| formula | symmetry | functional | result |
|---|---|---|---|
| LiBaCrF6 | P21/c | r²SCAN+U | site moments (Cr) 2.39 μB |
| YbPd2Sn | Fm-3m | r2SCAN | colour CIELAB (L*) 82; colour CIELAB (a*) -3; colour CIELAB (b*) 25; colour CIELAB (C*) 25 |
| Hf4CrZn3 | P4/mmm | r2SCAN | magnetic moment 0.2 μB per atom |
| Sr2CdCl6 | P21/c | HSE06 | calculated least direct gap 5.74 eV; calculated band gap with spin-orbit coupling 5.73 eV |